Formula & Symmetry & System & Method & Remark & Result \\
\hline
Hf$_5$Ru$_4$Zn & P4/mmm & (101) surface, thickness t = 12.6 Å & r2SCAN & - & WF 3.79 eV \\
TiSn$_2$PtSe$_8$ & P1 & neutral Sn-on-Se antisite (Sn$_{Se}$) (site 3 of 8), 24-atom supercell, elemental reference states & rev-vdW-DF2 & doubtful: it includes the strain energy of another functional's geometry & energy of formation 0.39 eV \\
Cr$_5$Ge$_3$C & P6$_3$/mcm & Co at the Cr position (Co$_{Cr}$) (8-fold site), 1 of 20 replaced & PBEsol & - & density of electronic states g(E) within roughly 0.4 eV on either side of the Fermi level 0.953 states/eV per atom; spin polarization near the Fermi level 0.00 %; total magnetization of the cell 13.32 Bohr magnetons; maximum spin magnetic moment on a single atom 1.209 Bohr magnetons \\
SnCuAg2Se4 & I-4 & cobalt-on-copper substitution (Co_{Cu}), 1 in 4 & PBEsol+DMFT & - & highest long-lived on-site d-electron moment in the paramagnetic (PM) phase 2.144 Bohr magnetons; largest instantaneous d-shell magnetic moment 2.269 Bohr magnetons \\
Zr$_2$RuGa$_8$ & P4/mmm & Cd at the Ga position (Cd$_{Ga}$) (site 2 of 3), 1 of 32 replaced & r2SCAN & - & ΔE$_{sub}$ 0.20 eV \\
NiSi & Pmmn & Co at the Ni position (Co$_{Ni}$), 1 of 16 replaced & PBEsol & - & density of electronic states g(E) within roughly 0.4 eV on either side of the Fermi level 0.257 states/eV per atom \\
Hf$_3$S$_5$Te & P31m & neutral Te-on-S antisite (Te$_{S}$) (site 1 of 2), 27-atom supercell, elemental reference states & optB88-vdW & doubtful: it includes the strain energy of another functional's geometry & energy of formation 1.70 eV \\
AgIn$_3$Sn$_2$S$_8$ & R3m & P at the Sn position (P$_{Sn}$) (6-fold site), 1 of 4 replaced & HSE06 & doubtful: it includes the strain energy of another functional's geometry & ΔE$_{sub}$ 1.20 eV \\
In$_5$GaAs$_2$Sb$_4$ & C2 & (100) surface, thickness t = 20.1 Å & HSE06 & - & calculated minimum direct energy gap 0.558 eV \\
MnSn$_4$Te$_5$ & I4 & (110) surface, thickness t = 20.7 Å & HSE06 & not the ground state & CBM depth below vacuum 3.80 eV \\
LaAgSeTe & R-3m & (11-20) surface, 7.1 Å film & LDA & - & CBM depth below vacuum 3.42 eV \\
ZrCu2Ga & Fm-3m & Hg substituting for Ga, 1 in 8 & rev-vdW-DF2 & doubtful: it includes the strain energy of another functional's geometry & ΔE$_{sub}$ 0.49 eV \\
CaCu3SiGe3O12 & R-3 & - & HSE06 & - & heat of formation -1.69 eV per atom \\
ZrTiSn & - & (001) film, about 8 Å thick (on the ordered crystal's own axes), with Si for the outermost Sn & PBEsol+DMFT & - & highest long-lived on-site d-electron moment in the paramagnetic (PM) phase 0.355 Bohr magnetons; largest instantaneous d-shell magnetic moment 1.650 Bohr magnetons; quasiparticle mass renormalization 1.158 \\
ScNb$_2$Si$_2$ & P4/mbm & neutral Si vacancy defect (Vac$_{Si}$), 30-atom supercell, elemental reference states & r2SCAN+D3(BJ)+SOC & - & energy of formation 4.00 eV \\
Na$_2$TiGeO$_5$ & P4/nmm & neutral O vacancy defect (Vac$_{O}$) (1-fold site), 36-atom supercell, elemental reference states & r2SCAN+rVV10 & - & energy of formation 6.26 eV \\